DFT results

Calculations on a Si atom (bonded to 4 Si at 2.35 to 2.42 Å; 2.3 Å from the defect's centre; 7.8 Å into the Si from the other interface) at a Si vacancy (charge -1; spin moment 1 μB; 9.3 Å into the Si from the interface) in a stack of Si₃N₄/Si(001) interface with PBEsol ΔSCF on HSE06 geometries (remark: atoms' shifts narrowly missed their lab check; one small model of the interface; the frozen core made Si's shifts 12% too large in test molecules) yield a Si 2p ΔBE (initial-state part, ref. mean BE inside the Si without the defect) of -0.22 eV and a Si 2p XPS shift, screening part (ref. average peak position inside defect-free silicon) of -0.10 eV.